First-principles data

Cs<sub>2</sub>HfBr<sub>2</sub>Cl<sub>3</sub>I (space group #42)
functional: r²SCAN
cell volume per atom: 36.5 A^3/atom

hP16-WB<sub>3</sub> (space group #194), C replacing B, 1-in-36 replacement
functional: GGA-PBEsol
DOS within ~0.4 eV of E<sub>F</sub>: 0.124 states/eV per atom

monoclinic Ga2SSeTe (space group Cm), substitutional phosphorus impurity at the sulfur site, 1-in-6 replacement
functional: r²SCAN+SOC
substitution energy E<sub>sub</sub>: 1.44 eV

In2AlGaS3Se, sheet
functional: LDA
computed energy band gap: 1.82 eV

Ca5Mg (space group P-6m2), neutral H interstitial, 24-atom cell
functional: HSE
DOS within ~0.4 eV of E<sub>F</sub>: 0.843 states/eV per atom

rocksalt ScS (space group #225), Sn replacing Sc, 1-in-16 replacement
functional: HSE
substitution energy E<sub>sub</sub>: 4.58 eV

Sb4TeSe5 (space group Cm)
functional: r²SCAN+D3(BJ)
ρ<sub>calc</sub>: 5.974 g/cm3
average nearest-neighbor distance: 2.836 Å
unit cell dimension a: 19.75 Å
length of lattice vector b: 4.068 Å
c-axis length: 7.037 Å
β (conventional cell): 96.96 deg

Cr<sub>12</sub>GaSn<sub>2</sub> (space group #87)
functional: MACE-MPA-0 (machine-learned potential)
Debye temperature from elastic constants: 456.7 K

ZrTiAg, thin (100)-oriented layer, around 9 angstroms thick, outermost silver swapped out for lithium
functional: LDA
DOS within ~0.2 eV of E<sub>F</sub>: 1.222 states/eV per atom
spin polarisation of the electronic states near the Fermi level: 8.23 %
maximum local spin moment: 0.983 Bohr magnetons

Fe<sub>2</sub>PtNi<sub>4</sub>(010) (space group #8), film thickness 6.4 Å
functional: r²SCAN+rVV10
workfunction: 4.41 eV

K<sub>2</sub>NaGaH<sub>6</sub> (space group #225)
functional: PBEsol+D3(BJ)
remark: doubtful: the cell and its end members may not have kept one structure
K<sub>3</sub>GaH<sub>6</sub>–Na<sub>3</sub>GaH<sub>6</sub> mixing energy (Fm-3m endmembers as reference): -85.15 meV per atom

Mg<sub>3</sub>Sc<sub>4</sub>Cu(110) (space group #123), film thickness 11.5 Å
functional: HSE
remark: doubtful: it includes the strain energy of another functional's geometry
E<sub>surf</sub>: 1.21 J m-2

Cd<sub>5</sub>S<sub>3</sub>Te<sub>2</sub> (space group #8), neutral Cd-on-Te antisite defect (site 1 of 2), 30-atom supercell, referenced to the pure elements
functional: LDA
remark: doubtful: it includes the strain energy of another functional's geometry
E<sub>f</sub>: 2.70 eV

wolframite-type MgWO4 (space group P2/c), Na substituting for Mg, 1 in 4
functional: M08-SO
computed energy of the lowest unoccupied state relative to the highest occupied state: 3.963 eV
net spin magnetisation per cell: 1 Bohr magnetons
maximum local spin moment: 0.423 Bohr magnetons

BaAlGe (space group #194), La replacing Ba (site 1 of 2), 1-in-16 replacement
functional: r²SCAN+SOC
DOS within ~0.4 eV of E<sub>F</sub>: 0.436 states/eV per atom

KNa<sub>2</sub>YCl<sub>6</sub> (space group #146)
functional: PET-MAD-S 1.6 (machine-learned potential)
cell volume per atom: 28.2 A^3/atom

MgScZr2C (space group P4/mmm), Si substituting for C, 1 in 6
functional: r²SCAN
DOS within ~0.4 eV of E<sub>F</sub>: 0.636 states/eV per atom

Ag<sub>4</sub>Cu<sub>3</sub>(100) (space group #12), film thickness 9.4 Å
functional: r²SCAN+SOC
DOS within ~0.2 eV of E<sub>F</sub>: 0.294 states/eV per atom

Ti3WRu4 (space group R-3m)
functional: SevenNet-0 (machine-learned potential)
remark: without LO-TO splitting
top zone-centre optical mode: 190 cm⁻¹

CuSiAsS(11-20) (space group #160), film thickness 9.4 Å
functional: HSE
remark: doubtful: it includes the strain energy of another functional's geometry
E<sub>surf</sub>: 0.60 J m-2

MgLaPd<sub>2</sub>Al(100) (space group #129), film thickness 8.5 Å
functional: MVS
computed energy band gap: 0.00 eV

Y<sub>2</sub>TeS (space group #160), I replacing Te, 1-in-13 replacement
functional: GGA-PBEsol
substitution energy E<sub>sub</sub>: 0.85 eV

CrPdAs (space group #189), P replacing As (next to 6 Cr and 3 Pd), 11.1% P substitution
functional: HSE12s
DOS within ~0.4 eV of E<sub>F</sub>: 0.246 states/eV per atom
spin polarisation of the electronic states near the Fermi level: 9.23 %
net spin magnetisation per cell: 29.95 Bohr magnetons
maximum local spin moment: 3.641 Bohr magnetons

Y7CoI12 (space group R-3), neutral I vacancy (site 1 of 2), 40-atom cell
functional: r²SCAN
average nearest-neighbor outward relaxation at the defect site: 0.169 Å
maximum atomic displacement in the host lattice: 0.293 Å